Task: estimate the r2SCAN+rVV10 result for a Zr atom (in Cl3Zr; bonded to 3 Cl, and to 2 O of the surface) of the adsorbed product of the step O-SiMe3* + ZrCl4 → O-ZrCl3* + SiMe3Cl (earlier: SiMe3(NMe2) binds at O-H and loses NMe2 as HNMe2) on hydroxylated α-cristobalite SiO$_{2}$(101) (single silanols, 4.9 OH/nm²) (0.61 nm⁻² coverage) (remark: the product may have lower forms).
Answer: shortest Zr–Cl bond length 2.35 Å, largest bond length d(Zr–Cl) 2.41 Å, shortest adsorbate–surface Zr–O distance 1.93 Å, d$_{max}$(Zr–O) to the surface 2.38 Å and height h above the top non-H atom of the adsorbate-free slab 1.2 Å